r2SCAN run on rhombohedral GeSb₂Se₄ (R3m), 2D form, 2 layers thick (remark: doubtful) finished: electron work function = 5.79 eV
PBE run on VC (P-6m2), (11-20) surface, 9.8 Å film finished: electron work function = 3.83 eV [experiment: VC (Fm-3m): work function = 3.85 eV (298 K)]
PBEsol run on monoclinic Mo-Re-Ni compound MoReNi₄(100) slab (C2/m), film thickness 3.8 Å finished: electron work function = 4.65 eV
LDA run on GaAl7 (R-3m), (11-20) surface, 4.1 Å film finished: electron work function = 4.37 eV
RPBE run on rhombohedral ordered Zr₀.₅Ti₀.₅N(10-10) slab (R-3m), film thickness 4.5 Å finished: electron work function = 3.25 eV
PBE run on NiFe, (101) film, about 10 Å thick ({111} on the underlying cubic axes), with Ru for the outermost Fe finished: electron work function = 5.19 eV
PBEsol run on trigonal nickel silicide NiSi₂(11-20) slab (P-3m1), film thickness 7.1 Å finished: electron work function = 4.59 eV [experiment: NiSi2 (Fm-3m): work function = 5.03 eV]
optB88-vdW run on tetragonal WSi₂(110) slab (I4/mmm), film thickness 6.8 Å finished: electron work function = 4.52 eV [experiment: WSi2 (I4/mmm): work function = 4.7 eV (approximate mid-value of reported values)]
PBE run on Ta2Co (I4/mcm), (101) surface, 7.7 Å film finished: electron work function = 4.28 eV
PBEsol run on trigonal tantalum niobium carbide TaNb₂C₃(10-10) slab (P-3m1), film thickness 10.9 Å finished: electron work function = 4.11 eV
optB86b-vdW run on Ti, (11-20) film, about 7 Å thick, with Ni for the outermost Ti finished: electron work function = 4.66 eV
PBE run on trigonal IrAsI (P3m1), 2D form, 1-layer-thick film (remark: doubtful) finished: electron work function = 4.45 eV
PBEsol run on hexagonal Co-Ag compound CoAg(11-20) slab (P-6m2), film thickness 9.3 Å finished: electron work function = 4.32 eV
r2SCAN run on GeAs, Al substituting for Ge (site 3 of 3) in a sheet, 8.33% Al finished: electron work function = 5.59 eV
PBE run on B20 CrSi(001) slab, film thickness 11.4 Å (remark: doubtful) finished: electron work function = 4.37 eV [experiment: CrSi (P213): work function = 3.47 eV (298 K)]
PBE run on RuNiSi4 (C2/m), (100) surface, 12.4 Å film finished: electron work function = 4.97 eV
PBEsol run on monoclinic Ta₃Ge₄Si₂(001) slab (C2), film thickness 6.7 Å finished: electron work function = 4.34 eV
PBEsol run on titanium nitride TiN, (110) slab, film thickness 4.5 Å finished: electron work function = 3.36 eV [experiment: TiN (Fm-3m): work function = 4.7 eV]
PBEsol run on monoclinic titanium palladium silicide TiPdSi₂(100) slab (P2₁/m), film thickness 9.7 Å finished: electron work function = 4.60 eV
r2SCAN run on ScHfCu2 (P4/mmm), (110) surface, 4.5 Å film finished: electron work function = 3.75 eV
LDA run on ZrSnS4 (C2/m), sheet, 2 layers (remark: doubtful) finished: electron work function = 6.58 eV
PBE run on In (I4/mmm), (101) surface, 13.8 Å film finished: electron work function = 3.87 eV [experiment: In (tetragonal, I4/mmm): work function = 4.12 eV]
SCAN run on hexagonal Ge(0001) slab (P6₃/mmc), film thickness 12.0 Å finished: electron work function = 4.17 eV [experiment: Ge (Fd-3m): work function = 4.5 eV (contact potential)]
AM05 run on InTe, (001) film, about 9 Å thick, with Cd for the outermost In finished: electron work function = 4.46 eV
PBE run on ZrCu2Cd (Fm-3m), (110) surface, 4.5 Å film finished: electron work function = 4.20 eV
r2SCAN+SOC run on rhombohedral Li-Ag-Pb-Bi compound Li₄Ag₂PbBi(11-20) slab (R3m), film thickness 4.7 Å finished: electron work function = 3.70 eV
PBE run on tetragonal tantalum selenide Ta₂Se(100) slab (P4/nmm), film thickness 6.7 Å finished: electron work function = 3.97 eV
PBEsol run on orthorhombic Hf-Ta compound HfTa₃(010) slab (Cmmm), film thickness 9.5 Å finished: electron work function = 4.51 eV
PBEsol run on orthorhombic manganese vanadium oxide MnVO₄(100) slab (Cmmm), film thickness 6.3 Å finished: electron work function = 6.17 eV
PBEsol run on L12 Zr₃Al(111) slab, film thickness 10.0 Å finished: electron work function = 4.20 eV
PBEsol run on monoclinic ordered Sc₀.₈In₀.₂N(100) slab (C2/m), film thickness 4.6 Å finished: electron work function = 3.67 eV
PBE run on hexagonal ordered Hf₀.₅Zr₀.₅N(11-20) slab (P-6m2), film thickness 6.3 Å finished: electron work function = 3.72 eV